When monoclinic Cu2GaBSe3S (Pm) is calculated with DFT-PBEsol, the heat of formation is -0.3 eV/atom.

We ran DFT-PBEsol on orthorhombic Zn3Cd5SeTe7 (Pmm2) and found that its heat of formation is -0.4 eV/atom.